First-principles data

* Li3SbO4 (lithium orthoantimonate) (space group P-43n): r²SCAN G_Hill 23.19 GPa, aggregate Young's modulus Y (VRH) 61.95 GPa, c11 132.9 GPa, c12 27.82 GPa, c44 12.44 GPa, maximum zone-centre vibrational frequency of the computational cell 746.1 cm⁻¹
* BaLuAgSe3 (space group Cmcm): PET-OMAD-S (machine-learned potential) G_Hill 20.44 GPa, aggregate Young's modulus Y (VRH) 52.93 GPa, VRH Poisson's ratio 0.295, longitudinal sound velocity v_l (polycrystalline) 3.143 km/s, transverse wave speed c_T in a polycrystalline solid 1.695 km/s, Debye temperature Θ_D from the average sound velocity 191.2 K
* TaAlW6 (space group P4/mmm): MACE-MPA-0 (machine-learned potential) G_Hill 98.11 GPa, aggregate Young's modulus Y (VRH) 264.7 GPa, c11 433.4 GPa, c12 227.6 GPa, c13 224.1 GPa, c33 412.6 GPa
* AlGa2N3 (space group Imm2): PET-OMAD-S (machine-learned potential) G_Hill 104.0 GPa, aggregate Young's modulus Y (VRH) 262.8 GPa, VRH Poisson's ratio 0.263, empirical Vickers hardness estimate 15.71 GPa, longitudinal sound velocity v_l (polycrystalline) 7.884 km/s, transverse wave speed c_T in a polycrystalline solid 4.470 km/s